Calculated properties

When pyrochlore Lu2Hf2O7 is calculated with PBEsol, the Hill shear modulus is 97.71 GPa, the modulus of elasticity (Hill average) is 248.7 GPa, the C11 is 331.6 GPa, the C12 is 107.7 GPa and the C44 is 89.23 GPa.

When CdMg3O4 [P3m1] (+5.4% shear strain between [0001] and [11-20]) is calculated with PBEsol+D3, the computed bandgap energy is 1.09 eV.